DFT results

Q: What does r2SCAN+U give for Mn3CrP6Te2O24 in P1?
A: The elastic tensor component C11 is 78.3 GPa, the elastic tensor component C12 is 8.7 GPa, the elastic tensor component C13 is 23.8 GPa, the elastic tensor component C22 is 80.2 GPa, the elastic tensor component C23 is 40.3 GPa and the elastic tensor component C33 is 79.7 GPa.

Q: What does r2SCAN+rVV10 give for BiGaLa₄O in Cmcm?
A: The average La Bader charge is 1.26 e, the average Ga Bader charge is -1.83 e, the average Bi Bader charge is -1.77 e and the average O Bader charge is -1.43 e.

Task: estimate the r2SCAN+rVV10 result for ULa₃Cs₃Te₈ in R3̄m.
Answer: average Bader volume of Cs 41.0 Å^3, average Bader volume of La 23.9 Å^3, average Bader volume of U 23.3 Å^3 and average Bader volume of Te 52.1 Å^3

Task: estimate the r2SCAN result for PdCoTi₄ in P4/mmm.
Answer: shortest Ti–Co distance 2.60 Å and shortest Ti–Pd distance 2.73 Å

Q: What does r2SCAN give for Al₂CuNi₃Hf₂ in P3m1?
A: The elastic tensor component C11 is 290 GPa, the elastic tensor component C12 is 109 GPa, the elastic tensor component C13 is 96.0 GPa, the elastic tensor component C33 is 283 GPa, the elastic tensor component C44 is 79.1 GPa and the elastic tensor component C14 is 1.7 GPa.

Q: What does r2SCAN give for MgZn2IrO6 in R3?
A: The energy separation to the next valence band of the same spin is 0.12 eV.

Q: What does r2SCAN give for Ir₂RuTi₃ in P4/mmm?
A: The Drude plasma energy ħΩ_p is 4.67 eV, the root-mean-square Fermi velocity is 4.31 ×10⁵ m/s, the product of electrical resistivity ρ and carrier mean free path λ is 10.4 ×10⁻¹⁶ Ω m², the smallest principal plasma frequency is 4.07 eV, the plasma frequency along the direction where it is highest is 5.68 eV and the resistivity × MFP along the best axis is 6.99 ×10⁻¹⁶ Ω m².

Task: estimate the r2SCAN+U result for Li6NiFe(CO3)2(PO4)2 in Pm.
Answer: mean combined spin moment of each Ni atom and the polarization it induces 2 μ_B and mean combined spin moment of each Fe atom and the polarization it induces 4 μ_B